First-principles data

## orthorhombic NiGe (Pnma)
LDA results
formation energy: -0.31 eV per atom

## InGa7As8 (P3m1)
LDA results
volume: 22.7 Å³ per atom

## MoWO6 (Amm2)
PBE results
electron effective mass: 0.46 electron masses

## Hg (P6/mmm)
LDA results
remark: doubtful
density of states within about 0.2 eV of the Fermi level: 0.165 states/eV per atom